Calculated properties

We ran a mean-field microkinetic model on r2SCAN+rVV10//rev-vdW-DF2 (worse than guessing on published processes) on two-step thermal ALD of Rh on Rh(211), with a [RhCl(PF3)2]2 dose followed by a B2H6 dose (doses: 10 Pa for 2 s then 100 Pa for 10 s, with 5 s purges) (remark: this model missed its lab check; every site acts as a step edge in the model; saturation is unsure, as dense layers rebuild the surface; the slab's lower magnetic state isn't used; no growth of Rh, with solid B favoured; that may be false, as this functional puts deposition too far uphill; not yet steady; a gap in growth may be false, as a full layer can jam in the model) and found that its net number of Rh atoms deposited per unit area per cycle at 400 °C is 0.00 atoms/nm². We ran RPBE-D3//r2SCAN+rVV10 on InMe3 adsorbed on bare Si(100), with buckled dimers (p(2×2)) (coverage 0.85 per nm², reacted: split into InCH3 (on Si) and 2 × CH3 (on Si), 2 In-C bonds opened) (remark: the same calculation in r2SCAN+rVV10 missed its lab check; other products may be lower) and found that its adsorption energy of the reacted state relative to the gas-phase molecule (negative if exothermic) is -4.35 eV. When the reaction Ru(C2H5)Cp(CO)2* → Ru(C2H5)(CO)2* + (Cp)* on Ru(0001) precovered with 7.5 NH per nm² (supercell area of 1.59 nm²) is calculated with RPBE//rev-vdW-DF2 (remark: the reactant is unbound in this method, so this means little), the activation energy (Ea) relative to the adsorbed reactant state is 1.09 eV. We ran r2SCAN+rVV10 on the etch step (*O)3Si(OCH3) + HF(g) + H2O(g) → (*O)2SiF(OCH3) + *OH + H2O(g) (HF breaking the Si-O back bond, with H2O as the proton's relay) on hydroxylated α-cristobalite SiO2(101) (4.9 OH/nm², single silanols) (cell area 1.63 nm²) (remark: not checked against measurements; a better way to the gas may need less; the product is barely a minimum) and found that its desorption energy of the gas-phase product is 0.59 eV. When fluorinated α-Al2O3(0001), with 15.3 bridging F per nm², after adsorbing 5.8 HF per nm² (1.37 nm² cell) is calculated with r2SCAN+rVV10 (remark: a rebuilt layer, which a real surface needn't reach), the mean Bader charge before the modification, lifted surface Al bonded to 2 F of the added atoms is 2.62 e, the average Bader charge after modification on lifted surface Al bonded to 2 added F is 2.64 e, the mean length of the intact back bonds to F, O before the modification (lifted surface Al bonded to 2 F of the added atoms) is 1.798 Å and the mean length of the intact back bonds to F, O after the modification (lifted surface Al bonded to 2 F of the added atoms) is 1.830 Å. We ran ωB97M-V//ωB97X-D3(BJ) on the gas-phase dissociation tBuCOOH → (CH3)3CCO2 + H (parent molecule: pivalic acid) (remark: not checked against measurements) and found that its dissociation energy at 0 K is 4.65 eV. We ran PBE0-D3(BJ)//ωB97X-D3(BJ) on the gas-phase dissociative electron attachment e⁻ + Al(NMe2) → Al⁻ + NMe2 (remark: not checked against measurements) and found that its 0 K thermochemical threshold energy is 3.09 eV. We ran rev-vdW-DF2 on an ordered monolayer of the thiol C4H10S (R-SH → RS* + ½ H2, R = butyl) on adsorbate-free W(110) surface (surface density 4.04 molecules per nm², 2 in each cell) (remark: this kind of calculation missed its lab check; such tilts were far too large) and found that its average chain tilt angle with respect to the surface normal is 50.5 deg. When the reactant complex (RC) for MoOF4 + Si(CH3)(OSiH3)3 → MoO(CH3)F3 + SiF(OSiH3)3 in the gas phase (singlet; second reactant: a molecular model of a methyl; surface modeled: a low-k organosilicate) is calculated with ωB97X-D3(BJ), the length of the Mo–F bond that is cleaved in the reaction is 1.86 Å, the molybdenum-fluorine bond order from Mayer analysis for the bond that the reaction breaks is 0.87, the length of the Si–C bond that is cleaved in the reaction is 1.83 Å, the silicon-carbon bond order from Mayer analysis for the bond that the reaction breaks is 1.26, the r_Mo–C (bond formed during the reaction) is 3.94 Å and the Mayer bond index of the Mo-C bond that the reaction creates is 0.00. When CHCHCHCHC* + O* → CCHCHCHC* + OH* on Co(0001) is calculated with r2SCAN+rVV10//rev-vdW-DF2 (remark: the same calculation in rev-vdW-DF2 missed its lab check; its magnetic state may differ from rev-vdW-DF2's; the program warned about an electronic state), the reaction barrier referenced to the separately adsorbed reactants is 1.02 eV. When Ir on Ga's site in InGaZnO4 (P2/m) (with its cations ordered, in its lowest form at each charge) is calculated with DFT-r2SCAN (remark: not checked against measurements), the lowest diagonal component of the elastic dipole tensor in its principal axes, for charge state +2 and a Fermi level at the valence band edge (positive if it swells the crystal) is 6.8 eV, the median eigenvalue of Pij for q = +2 and EF = Ev (positive = lattice expansion) is 9.7 eV and the largest principal value of the elastic dipole tensor in charge state +2 with the Fermi level at the VBM (positive for lattice expansion) is 15.1 eV. We ran PBEsol + a Boltzmann size-effect model on hexagonal Ti2AlN (P6_3/mmc, hexagonal) (grain-boundary-free, perfectly rough surfaces (p = 0), orientationally averaged) (remark: not checked against measurements; its bulk resistivity comes from a calculation that missed its lab check) and found that its 295 K resistivity of a 5 nm-thick film is 32.2 μΩ cm, its 295 K resistivity of a 10 nm-thick film is 25.1 μΩ cm, its 295 K resistivity of a 20 nm-thick film is 21.4 μΩ cm and its 295 K resistivity of a 50 nm-thick film is 19.2 μΩ cm. When a Zn atom (neighbours O at 1.96, 1.97, 2.01 and 2.05 Å; nearest metal Ga at 2.91 Å; 2.12 Å from the defect) at an O vacancy (charge +2; the missing O was bonded to 2 In and 2 Zn; nearest metals Zn at 1.8 Å, Zn at 2.1 Å, In at 2.3 Å, In at 2.7 Å and Ga at 3.3 Å) in a-InGaZnO (In:Ga:Zn = 2:1:1) is calculated with r2SCAN ΔSCF (remark: not checked against measurements; a learned potential made the glass; includes a lasting rearrangement of the glass; without the cell's charged background, about 0.2 eV higher per unit of positive charge), the Zn 2p XPS binding energy shift vs. the mean over Zn atoms in the defect-free film is 0.21 eV. When Na adatom on free-standing 1H-MoS2 monolayer with a MoS_6 vacancy, one Mo removed with all six nearest S is calculated with RPBE on r2SCAN+rVV10 geometries (remark: not checked against measurements; the empty opening is metastable; leaving the opening costs more), the energy barrier for passing through the monolayer from the landing site is 0.55 eV. We ran DFT-r2SCAN on an O atom (bonded to 1 In, 1 Ga and 2 Zn; 2.92 Å from the defect) at an O vacancy (charge +2; the missing O was bonded to 1 Ga and 2 Zn; nearest metals Zn at 2.4 Å, Zn at 2.5 Å, Ga at 3.0 Å, Zn at 3.6 Å and Zn at 3.6 Å) in a-InGaZnO (In:Ga:Zn = 1:1:2) (remark: such values missed their lab check; a learned potential made the glass) and found that its ¹⁷O quadrupole coupling C_Q (eQV_zz/h) is -2.94 MHz and its EFG asymmetry parameter η is 0.61. When H2O on F-terminated monoclinic HfO2(-111), 18.3 F per nm² (associative (non-dissociative) adsorption at 0.76 nm⁻²) is calculated with r2SCAN+rVV10 (remark: not checked against measurements; the surface is metastable, as it has a lower form; a bond of the surface opens), the adsorbate binding energy Eb (more negative = stronger binding) is -1.18 eV.